AlLa2O6Ru in R-3, (11-20) surface, film 5.5 angstroms in thickness
functional: r2SCAN
CBM depth below vacuum: 3.40 eV

CdSn4Te5 in I4/m, (100) surface, film 9.8 angstroms in thickness
functional: r2SCAN
CBM depth below vacuum: 3.97 eV

BaN3W in C2/m, (010) surface, film 5.8 angstroms in thickness
functional: r2SCAN
CBM depth below vacuum: 1.68 eV

quartz (silicon dioxide) in P3_221, (0001) surface, film 7.3 angstroms in thickness
functional: r2SCAN
CBM depth below vacuum: 4.45 eV
observed: SiO2 (amorphous): electron affinity = 0.9 eV (298 K)

HfSnS4 in C2/c, sheet, 2 layers
functional: r²SCAN+D3(BJ)
CBM depth below vacuum: 5.68 eV

CaGa2N4Si in I-42m, (100) surface, film 7.4 angstroms in thickness
functional: r2SCAN
CBM depth below vacuum: 5.03 eV

BaCrCuTe3 in P2_1/m, (010) surface, film 4.2 angstroms in thickness
functional: r²SCAN+rVV10
CBM depth below vacuum: 4.55 eV

AsCaZn in C2/m, (010) surface, film 8.4 angstroms in thickness
functional: HSE12s
CBM depth below vacuum: 2.56 eV